Calculated properties

Q: What does DFT (r2SCAN) give for an O atom (bonded to 3 Ga; 2.89 Å from the defect) at an O vacancy holding one H (charge -1; as H on metal; the missing O was bonded to 1 In, 2 Ga and 1 Zn; nearest metals Ga at 1.6 Å, In at 1.8 Å, Ga at 2.1 Å, Zn at 2.6 Å and Zn at 3.6 Å) in amorphous oxide with a metal composition of In:Ga:Zn = 1:2:1 (remark: such values missed their lab check; a learned potential made the glass; metals trap two of the electrons, and in HSE06 such forms are almost never as stable as charge +1)?
A: The ¹⁷O C_Q is 5.67 MHz and the electric field gradient asymmetry parameter is 0.48.

Q: What does transition-state theory on r²SCAN+rVV10 give for butanethiol adsorbed on TiN(111) with a full monolayer of O at the next-layer N lattice sites and 1/3 ML H bonded to O (0.93 nm² supercell) (remark: not checked against measurements)?
A: The Arrhenius E<sub>a</sub> for molecular desorption at 250 °C is 0.76 eV, the log10 of the desorption prefactor of the molecularly adsorbed species in s⁻¹ at 250 °C is 17.6, the log10 of the molecular desorption rate constant in s⁻¹ at 150 °C is 8.6, the log10 of the molecular desorption rate constant in s⁻¹ at 250 °C is 10.3, the log10 of the molecular desorption rate constant in s⁻¹ at 350 °C is 11.5 and the log10 of the molecular desorption rate constant in s⁻¹ at 450 °C is 12.3.

Q: What does scalar-relativistic CCSD(T) give for an isolated pair of neutral B and La atoms (lowest electronic state found, relative to the separate atoms) (remark: not checked against measurements)?
A: The energy relative to the separated atoms at R = 0.15 Å is 9266.6 eV, the energy relative to the separated atoms at R = 0.2 Å is 5351.7 eV, the energy relative to the separated atoms at R = 0.25 Å is 3310.4 eV, the energy relative to the separated atoms at R = 0.3 Å is 2178.3 eV, the energy relative to the separated atoms at R = 0.35 Å is 1514.4 eV and the energy relative to the separated atoms at R = 0.4 Å is 1095.2 eV.

Q: What does harmonic transition-state theory on RPBE//rev-vdW-DF2 give for the elementary step CH<sub>3</sub>C* + * → CH<sub>2</sub>C* + H* on Ru(10-11)?
A: The log10 of the rate constant of the forward reaction in s⁻¹ at 200 °C is 5.9, the log10 of the rate constant of the forward reaction in s⁻¹ at 300 °C is 7.1, the log10 of the rate constant of the forward reaction in s⁻¹ at 400 °C is 7.9 and the log10 of the backward rate constant in site⁻¹ s⁻¹ at 300 °C and unit coverages is 8.4.

Task: estimate the ωB97M-V/SMD//B3LYP-D4 with no outer waters result for [Ni(C<sub>2</sub>O<sub>4</sub>)<sub>2</sub>(H<sub>2</sub>O)<sub>2</sub>]2- (solvent: water) (octahedral, triplet, ligand bound by 4 carboxyl O; ligand, in any protonation state: oxalate).
Answer: intrinsic atomic orbital partial charge on nickel 1.37 e, mean intrinsic atomic orbital charge per oxalate ligand -1.76 e, mean IAO charge of the aqua ligands 0.08 e, max q<sub>IAO</sub>(H) 0.429 e and net spin population (α − β) on Ni 1.76

Task: estimate the RPBE//r²SCAN+rVV10 result for an inhibitor layer of benzoic acid (bound by PhCOOH → C7H5O2* + ½ H2) on bare Mo(110) (1.54 nm² cell) (remark: r2SCAN+rVV10 missed its lab check on layers' densities and losses).
Answer: coverage-dependent reaction energy per added molecule (0 to 0.7 molecules per nm²) -2.20 eV, coverage-dependent reaction energy per added molecule (0.7 to 1.3 molecules per nm²) -1.70 eV, coverage-dependent reaction energy per added molecule (1.3 to 2 molecules per nm²) -1.78 eV and coverage-dependent reaction energy per added molecule (2 to 2.6 molecules per nm²) -0.02 eV

Q: What does DFT (r2SCAN) give for an In atom (bonded to 5 O; 3.77 Å from the defect) at an O vacancy (charge +2; the missing O was bonded to 1 In, 1 Ga and 1 Zn; nearest metals In at 2.4 Å, Zn at 2.5 Å, Ga at 3.0 Å, Ga at 3.4 Å and Zn at 3.8 Å) in reduced-density amorphous InGaZnO<sub>4</sub> (ρ = 4.75 g cm⁻³) (remark: such values missed their lab check, which had only other elements; a learned potential made the glass; includes a lasting rearrangement of the glass)?
A: The C_Q(¹¹⁵In) is 334 MHz and the electric field gradient asymmetry parameter is 0.52.

Q: What does DFT (PBEsol) give for the Al vacancy on Al-terminated D513 Cu2Al3(0001) (most stable rearrangement of the surface atoms found with 1×1 periodicity) (remark: the same calculation in r2SCAN missed its lab check on pure metals' adatoms; this form of the face wouldn't be stable in equilibrium)?
A: The activation energy for migration is 0.71 eV and the Q (E<sub>f</sub> + E<sub>m</sub>) for the stoichiometric crystal at 300 °C is 1.77 eV.